An O atom (bonded to 2 In, 1 Ga and 1 Zn at 1.94 to 2.27 Å) in InGaZnO$_4$ in a low-density amorphous state at 4.75 g/cm³ (pristine, quenched model 7) was studied in LAK on r²SCAN geometries (remark: such values missed their lab check; a learned potential made the glass; the sign means little, as η is near 1), where its C_Q (e²qQ/h) of ¹⁷O equals 2.52 MHz.